MgRh2PdB (P4/mmm) was studied in r²SCAN, where its volume equals 13.8 Å³/atom.
Within r²SCAN+U, Rb2CoO4 (Pnma, #62) is found to have a field gradient Vzz (Co) of 13.5 ×10²¹ V/m², a field gradient's asymmetry (Co) of 0.02, a quadrupole coupling size (Co) of 137 MHz and a highest NQR line (Co) of 29.4 MHz.
potassium nickel trichloride (P63cm, #185) was studied in r²SCAN+U shifted to the HSE06 gap, where its refractive index at 589 nm (across c) equals 1.75 and its refractive index at 589 nm (along c) equals 1.79.
Au2In2Sn (Cmcm, #63) was studied in r²SCAN, where its electrons per atom (filled shells, Au 5d) equals 9.6, its band centre from the Fermi level (filled shells, Au 5d) equals -5.07 eV, its electrons per atom (filled shells, In 5s) equals 1.3, its band centre from the Fermi level (filled shells, In 5s) equals -5.51 eV, its electrons per atom (filled shells, In 5p) equals 2.0 and its band centre from the Fermi level (filled shells, In 5p) equals -3.64 eV.
Within r²SCAN shifted to the HSE06 gap, KNa2NiO2 (I4/mmm, #139) is found to have a refractive index at 589 nm (across c) of 1.82 and a refractive index at 589 nm (along c) of 1.88.
C9H6BrNO (C2/c, #15) was studied in r²SCAN+rVV10, where its nearest neighbours (H–O) equals 1.01 Å, its nearest neighbours (C–H) equals 1.08 Å, its nearest neighbours (C–N) equals 1.32 Å, its nearest neighbours (C–O) equals 1.33 Å, its nearest neighbours (C–C) equals 1.37 Å and its nearest neighbours (C–Br) equals 1.89 Å.
Sr4Pd (I4/mmm, #139) was studied in r²SCAN+rVV10, where its formation energy equals -0.27 eV/atom.
Within r²SCAN, Y3Pd2Si3 (Cmcm, #63) is found to have a formation energy of -1.01 eV/atom.